DFT results

* Ag2BiInS4 (Pmn21), Si substituting for In, 1 in 4: HSE06 hybrid DFT (remark: doubtful: it includes the strain energy of another functional's geometry) substitutional energy 0.39 eV
* HfVGa (Imma), Ti substituting for V, 1 in 12: HSE06 hybrid DFT substitutional energy 0.07 eV
* layered perovskite O₄RuSr₂, Cl substitutional on O (next to 1 Ru), substituted fraction x = 1/20: N12 (remark: doubtful: it includes the strain energy of another functional's geometry) substitutional energy 1.44 eV
* ScPdGa4 (P21/m), Pb substituting for Ga (10-fold site), 1 in 16: HSE06 hybrid DFT substitutional energy 0.94 eV